DFT results

compound & space group & case & theory & remark & result \\
\hline
tetragonal MnRh$_2$Al$_3$ intermetallic & P4/mmm, #123 & (001) plane strained biaxially by -0.75% & revTPSS & - & average DOS within approximately ±0.2 eV of the Fermi level 0.300 states/eV per atom; spin polarization around the Fermi energy -1.92 %; maximum local spin moment 2.460 Bohr magnetons \\
tetragonal SrLaTi$_2$O$_6$ (strontium lanthanum titanium oxide) & I-42m, #121 & - & PBEsol & - & average DOS within approximately ±0.2 eV of the Fermi level 0.274 states/eV per atom \\
tetragonal CaLa intermetallic & P4/nmm, #129 & - & PBEsol & - & average DOS within approximately ±0.2 eV of the Fermi level 1.260 states/eV per atom; intraband plasma frequency ω$_p$ (isotropic average) 3.466 eV; in-plane Drude plasma frequency 3.846 eV; c-axis Drude plasma frequency 2.542 eV; direction-averaged ρλ 15.19 10⁻¹⁶ Ω m²; product of resistivity and electron mean free path in the ab plane 12.54 10⁻¹⁶ Ω m² \\
tetragonal Ti$_2$Hg intermetallic & I4/mmm, #139 & - & r2SCAN+SOC & - & average DOS within approximately ±0.2 eV of the Fermi level 0.745 states/eV per atom; mean Fermi velocity ⟨v$_F$⟩ 2.640 10⁵ m/s \\
tetragonal Y$_4$RuCo intermetallic & I422, #97 & - & optB88-vdW & - & average DOS within approximately ±0.2 eV of the Fermi level 1.179 states/eV per atom \\
tetragonal Nb$_3$Cu$_2$ intermetallic & I4/mmm, #139 & - & HSEsol & - & average DOS within approximately ±0.2 eV of the Fermi level 0.482 states/eV per atom \\
antiperovskite Ni$_3$InN & - & - & HSE06 & - & average DOS within approximately ±0.2 eV of the Fermi level 0.170 states/eV per atom \\
tetragonal SrPtAl$_2$Si (strontium platinum aluminum silicide) & I4mm, #107 & - & rMS-RPBEl & - & average DOS within approximately ±0.2 eV of the Fermi level 0.356 states/eV per atom \\
tetragonal GdSnN (gadolinium tin nitride) & P4/nmm, #129 & - & r2SCAN & - & average DOS within approximately ±0.2 eV of the Fermi level 0.465 states/eV per atom; spin polarization around the Fermi energy 28.28 %; maximum local spin moment 6.877 Bohr magnetons \\
Rh2ZnIn & P4/mmm & +1% biaxial strain in the (110) plane & SCAN & - & average DOS within approximately ±0.2 eV of the Fermi level 0.313 states/eV per atom; mean Fermi velocity ⟨v$_F$⟩ 6.482 10⁵ m/s \\
orthorhombic Ge2 Si4 Ta2 W1 & C222, #21 & - & r2SCAN+SOC & - & average DOS within approximately ±0.2 eV of the Fermi level 0.204 states/eV per atom \\
monoclinic Ga1 Ge1 Si2 & Cm, #8 & - & LAK & - & average DOS within approximately ±0.2 eV of the Fermi level 0.221 states/eV per atom \\
MoRh6Al & P4/mmm & - & LDA & - & average DOS within approximately ±0.2 eV of the Fermi level 0.671 states/eV per atom \\
tetragonal Ru$_2$Al$_3$ intermetallic & I4/mmm, #139 & strained +3.38% in shear between [100] and [001] & PBEsol & - & average DOS within approximately ±0.2 eV of the Fermi level 0.280 states/eV per atom; strain energy per atom 5.801 meV atom⁻¹; τ 4.046 GPa \\
cubic CrFeCoSn intermetallic & F-43m, #216 & - & HSE06 & - & average DOS within approximately ±0.2 eV of the Fermi level 0.184 states/eV per atom; spin polarization around the Fermi energy 56.36 %; maximum local spin moment 3.897 Bohr magnetons \\
rhombohedral Ir$_4$Co intermetallic & R-3m, #166 & - & PBEsol & - & average DOS within approximately ±0.2 eV of the Fermi level 1.003 states/eV per atom; spin polarization around the Fermi energy -10.98 %; VRH shear modulus G 219.0 GPa; Hill Young's modulus E$_H$ 543.4 GPa; stiffness matrix element C11 692.5 GPa; stiffness matrix element C12 210.2 GPa \\
orthorhombic YNiB$_2$ (yttrium nickel boride) & Amm2, #38 & under 2 GPa pressure & OFR2 & - & average DOS within approximately ±0.2 eV of the Fermi level 0.634 states/eV per atom; mean Fermi velocity ⟨v$_F$⟩ 2.676 10⁵ m/s \\
SnPt2Se6 & P-3m1 & - & rVV10 & - & average DOS within approximately ±0.2 eV of the Fermi level 0.182 states/eV per atom; VRH shear modulus G 22.17 GPa; Hill Young's modulus E$_H$ 57.56 GPa; stiffness matrix element C11 131.1 GPa; stiffness matrix element C12 48.65 GPa; stiffness matrix element C13 30.49 GPa \\
tetragonal CdVPd$_2$ intermetallic & P4/mmm, #123 & - & PBEsol & - & average DOS within approximately ±0.2 eV of the Fermi level 0.722 states/eV per atom; mean Fermi velocity ⟨v$_F$⟩ 4.072 10⁵ m/s; VRH shear modulus G 70.33 GPa; Hill Young's modulus E$_H$ 185.4 GPa; stiffness matrix element C11 296.4 GPa; stiffness matrix element C12 80.66 GPa \\
monoclinic Au$_2$Al intermetallic & C2/m, #12 & - & HSE06 & doubtful: it relaxed to a cell whose proportions differ from the given one's by over 8% & average DOS within approximately ±0.2 eV of the Fermi level 0.207 states/eV per atom \\
orthorhombic C1 Si1 Sn1 & Imm2, #44 & biaxially strained by +2.4% in the (001) plane, cell otherwise fixed & r2SCAN+SOC & - & average DOS within approximately ±0.2 eV of the Fermi level 0.159 states/eV per atom; strain energy per atom 14.86 meV atom⁻¹; average in-plane normal stress (+ tensile, − compressive) 5.495 GPa \\
cubic Y$_6$Al$_2$C (yttrium aluminum carbide) & Fm-3m, #225 & - & SCAN+rVV10 & doubtful: the average over energy may be far from the value at the Fermi level itself, and can even change the other way & average DOS within approximately ±0.2 eV of the Fermi level 0.670 states/eV per atom \\
trigonal As1 Au1 Ge1 & P3m1, #156 & - & LDA+SOC & - & average DOS within approximately ±0.2 eV of the Fermi level 0.449 states/eV per atom; mean Fermi velocity ⟨v$_F$⟩ 9.788 10⁵ m/s \\
cubic MgScCu$_4$ intermetallic & F-43m, #216 & [111] axis strained uniaxially by +1% & LDA & - & average DOS within approximately ±0.2 eV of the Fermi level 0.522 states/eV per atom; strain energy per atom 0.839 meV atom⁻¹; uniaxial stress (+ tensile, − compressive) 1.833 GPa \\
trigonal Se1 Ta1 Te3 Zr1 & P3m1, #156 & - & LDA & - & average DOS within approximately ±0.2 eV of the Fermi level 0.531 states/eV per atom \\
orthorhombic Hf$_2$ZrAlC$_4$ (hafnium zirconium aluminum carbide) & Pmmm, #47 & - & LDA & - & average DOS within approximately ±0.2 eV of the Fermi level 0.386 states/eV per atom \\
hexagonal Mg$_3$Ir$_2$RhIn$_3$ intermetallic & P-62m, #189 & - & MS-PBEl & - & average DOS within approximately ±0.2 eV of the Fermi level 0.458 states/eV per atom \\
BaTi2N3 & Immm & on the lattice of CaTi2N3 & r2SCAN+SOC & - & average DOS within approximately ±0.2 eV of the Fermi level 0.276 states/eV per atom \\
orthorhombic CaLaSi$_2$ (calcium lanthanum silicide) & Pmc2$_1$, #26 & - & r2SCAN+SOC & - & average DOS within approximately ±0.2 eV of the Fermi level 0.665 states/eV per atom \\
cubic MgCuPdZn intermetallic & F-43m, #216 & - & HSE06 & - & average DOS within approximately ±0.2 eV of the Fermi level 0.268 states/eV per atom; mean Fermi velocity ⟨v$_F$⟩ 12.75 10⁵ m/s \\
tetragonal MgZr$_2$Au$_3$ intermetallic & P4/mmm, #123 & - & LDA & - & average DOS within approximately ±0.2 eV of the Fermi level 0.792 states/eV per atom \\
HfTaNbC2 & Imm2 & +1% biaxial strain in the (001) plane & r2SCAN+SOC & - & average DOS within approximately ±0.2 eV of the Fermi level 0.296 states/eV per atom \\